Crystal & Symmetry & Case & Method & Remark & Result \\
\hline
hydroxylated (-111) surface of monoclinic HfO2 with 2.3 terminal OH/nm² and 2.3 bridging OH/nm² & - & band of the Mo-O stretch of O bonded to Mo (one mode per cell) at the reacting site after the step O-H* + O-MoO2Cl* → (O)2MoO2* + HCl (earlier: MoO2Cl2 binds at O-H and loses Cl as HCl), 1.3 nm² cell & rev-vdW-DF2 & such values missed their lab check in r2SCAN+rVV10; other bonds also changed, which the equation doesn't show; the product may have lower forms & harmonic vibrational frequency 983 cm⁻¹ \\
rutile TiO2 & P42/mnm & Ir on Ti's site, net spin 3 μB at charge +2 and 2 μB at charge +1 & DD-r²SCAN & depends on the cell's size; such values missed their lab check & PL FWHM (0 K, electron capture, initial charge +2) 0.53 eV \\
SiO2(101) (α-cristobalite, 4.9 single silanols/nm²) & - & band of the antisymmetric N-C stretch of CH3 bonded to N (the higher in wavenumber of 2 such; one mode per cell) at the reacting site after the step O-H* + SiMe2(NMe2)2 → O-SiMe(NMe2)2* + CH4, 1.6 nm² cell & r²SCAN+rVV10 & such values missed their lab check in r2SCAN+rVV10; the product may have lower forms & harmonic vibrational frequency 1206 cm⁻¹; harmonic wavenumber after deuteration (H → D) 1200 cm⁻¹ \\
zinc-blende SiGe & F-43m, #216 & substitutional Nb on the Si site (Nb_Si), an ordered alloy, charge 0, spin 1/2, about D2d symmetry, nucleus: Nb with 4 Ge at 2.54 Å, part of the defect and with the most spin & r²SCAN on HSE06 geometries & transition-metal guests' couplings missed their lab check; the orbital term is left out, and may be large; in a test radical the isotropic part was over 25% off the all-electron value & anisotropic hyperfine constant b of ⁹³Nb (A∥ = a + 2b) -51.0 MHz \\
substitutional Co on the Sc site at the Σ5 (310)[001] symmetric tilt grain boundary in L1₂-ordered Al3Sc & - & most stable site, one solute atom per 1.06 nm² & DFT (r2SCAN) & - & nearest Al neighbor distance of the Co solute 2.30 Å; nearest Sc neighbor distance of the Co solute 2.59 Å; Bader charge of the Co solute -4.58 e; local magnetic moment of the Co solute from Hirshfeld analysis 0.00 Bohr magnetons; Voronoi volume of the Co solute 12.0 Å3 \\
reaction Ti(N(CH3)2)3(Cp)* → Ti(cyclo[CCHCHCHCH])(N(CH3)2)3* + H* on Si-terminated C54-TiSi2(111) & - & - & harmonic transition-state theory on RPBE//rev-vdW-DF2 & the reactant is unbound in this method, so this means little & log10(kf/s⁻¹) at 200 °C -0.4; log10(kf/s⁻¹) at 300 °C 1.9; log10(kf/s⁻¹) at 400 °C 3.5 \\
HfZrO4 & Pc & N on O's site next to Ta on Hf's site, an ordered alloy, in its lowest form at each charge & DFT (r2SCAN) & the supercell may bias an open shell's anisotropy; not checked against measurements & ∂E^f/∂ε_biax, (001) plane, tensile ε > 0, q = -1, EF = VBM -4 meV/%; ∂E_form/∂ε for [100] uniaxial loading with free lateral relaxation, tensile strain positive, charge -1, Fermi energy at the VBM 33 meV/% \\
cubic C1 Nb1 & Fm-3m, #225 & vacancy-mediated migration of Hf, on Nb's site, paired with a vacancy of Nb & DFT (r2SCAN) & not checked against measurements; activation energies built on it missed their lab check & activation energy for migration in three dimensions 5.18 eV; E_saddle,max (solute hops) − E_min (solute–vacancy pair) 5.18 eV \\
otherwise clean GaAs(110), strained by −3.0% in its plane & - & reaction H* + H* → H2(g) (recombinative desorption) at two bonded surface atoms (Ga-H and As-H), 1.27 nm² cell & RPBE//r²SCAN+rVV10 & not checked against measurements & E_rxn to fully separated products -0.25 eV; ΔE(ads. products), pre-desorption reaction energy -0.17 eV; E_des (product) -0.08 eV \\
β-Si3N4(0001) with 6.0 NH2 and 6.0 NH per nm², after adding 2.7 HCl per nm² & - & one impact of a neutral 25 eV Ar atom, incident along the normal, aimed at a point 0.1 Å from the highest Si atom, on a line that passes 1.66 Å from H 4.3 Å above the top and 1.73 Å from N 3.3 Å above the top, slab at 0 K, depths below the host's highest atom, negative above it & r²SCAN molecular dynamics & the total energy wasn't well conserved; one trajectory, not a mean & projectile's kinetic energy 1.2 fs into the simulation 25.01 eV; projectile's kinetic energy 7.1 fs into the simulation 25.00 eV; projectile's kinetic energy 13 fs into the simulation 24.75 eV; projectile's kinetic energy 18.9 fs into the simulation 23.76 eV; projectile's kinetic energy 25 fs into the simulation 21.98 eV; projectile's kinetic energy 31.2 fs into the simulation 20.64 eV \\
a-In-Ga-O (cation ratio In:Ga = 1:1) & - & Ga atom (bonded to 5 O; 3.99 Å from the defect) at an O vacancy (charge 0; the missing O was bonded to 3 In and 1 Ga; nearest metals In at 1.7 Å, In at 2.0 Å, In at 2.4 Å, Ga at 2.4 Å and Ga at 3.4 Å) & DFT (r2SCAN) & not checked against measurements; a learned potential made the glass; with the core hole its sign may differ & initial-state Ga 1s binding energy relative to the average for gallium in the defect-free film -0.29 eV; initial-state contribution to the Ga 1s binding energy shift, referenced to the same atom with no defect present 0.12 eV \\
Ir(111) surface with a (2×2) overlayer of O in fcc hollows at 0.25 ML coverage & - & band of the rock of CH2 bonded to two C (mixed with the rock of CH3 bonded to C; the lower in wavenumber of 2 such; one mode per cell) at the reacting site after the step Ru(EtCp)2 → C14H17Ru* + H* (Ru(EtCp)2 dissociates at a C-H bond of an ethyl's CH3), 1.0 nm² cell & DFT-PBEsol & such values missed their lab check in r2SCAN+rVV10; the product may have lower forms & harmonic vibrational frequency 758 cm⁻¹ \\
a-Al2O3 with 7.2 F/nm² & - & ligand transfer F* + Ga(NMe2)3 → NMe2* + GaF(NMe2)2, which hands NMe2 to a top Al atom (originally bonded to 2 O and 2 F), 1.11 nm² cell & r²SCAN+rVV10 & one patch of a glass that a learned potential made; the surface is metastable, as it has a lower form & N-Al distance of the newly formed bond in the product 1.76 Å \\
a-Ga-Zn-O (cation ratio Ga:Zn = 1:2) & - & O atom (bonded to 4 Zn at 1.94 to 2.04 Å), defect-free, quenched sample 5 & HSE06 on r²SCAN geometries & such values missed their lab check; a learned potential made the glass & C_Q(¹⁷O) 4.82 MHz \\
amorphous Ga-Zn oxide (Ga:Zn = 5:1) & - & Zn atom (bonded to 4 O; 2.49 Å from the defect) at an O vacancy holding two H (charge +2; as one H on metal and a hydroxyl; the missing O was bonded to 2 Ga and 1 Zn; nearest metals Ga at 1.8 Å, Ga at 2.1 Å, Zn at 2.5 Å, Ga at 2.9 Å and Ga at 3.1 Å) & DFT (r2SCAN) & not checked against measurements; a learned potential made the glass; without the cell's charged background, about 0.2 eV higher per unit of positive charge; with the core hole its sign may differ & initial-state Zn 1s binding energy relative to the average for zinc in the defect-free film 0.13 eV; initial-state contribution to the Zn 1s binding energy shift, referenced to the same atom with no defect present 0.53 eV \\
the reaction Ta(CH3)3Cl2* → Ta(CH2)(CH3)2Cl2* + H* on Si-terminated TaSi2(10-12) precovered with 6.5 I per nm² & - & 1.53 nm² cell & RPBE//rev-vdW-DF2 & the surface itself rearranges; an adsorbed state may be short-lived; the layer rearranges into a higher form than its reference, and a lower one may exist; the search may have missed a lower arrangement of the layer; the reactant is unbound in this method, so this means little & activation energy (Ea) relative to the adsorbed reactant state 3.67 eV \\